Within r²SCAN, magnesium replacing boron paired with carbon replacing boron (Mg_B–C_B) in c-boron nitride (charge -2, C1 symmetry, atom: the defect's C, with 3 N and 1 B as neighbours) is found to have a largest wavenumber from the one-atom partial Hessian (rest of the lattice frozen) of 1121 1/cm, an Einstein wavenumber along the intermediate principal axis (all other atoms fixed) of 950 1/cm and a single-atom vibrational frequency in the softest direction with all other atoms frozen of 806 1/cm.